DFT results

Within MACE-MPA-0 (machine-learned potential), a neutral lanthanum-on-aluminum antisite defect (La<sub>Al</sub>) in AlGa<sub>3</sub>La in I4mm (25-atom cell, chemical potentials of the pure elements) is found to have an E<sub>f</sub> of 1.45 eV. The (001) surface of IrAsTe in P213 (6.2 Å film) was studied in r²SCAN+rVV10, where its electron affinity equals 4.55 eV. CdO<sub>3</sub>Zn<sub>2</sub>(100) in I-4m2 (6.6 Å slab) was studied in r²SCAN+D4, where its surface energy equals 1.16 J/m2. Within SOGGA, a neutral molybdenum monovacancy (V<sub>Mo</sub>) (site 2 of 2) in Co<sub>3</sub>Mo<sub>2</sub>Rh<sub>3</sub> in P-6m2 (24-atom cell, chemical potentials of the pure elements) (remark: doubtful: it includes the strain energy of another functional's geometry) is found to have an E<sub>f</sub> of 3.40 eV.